First-principles data

At the DFT-HSE06 level, orthorhombic Mg₄ZnSe₅ (space group Cmc2₁, No. 36) shows a computed energy band gap of 3.35 eV.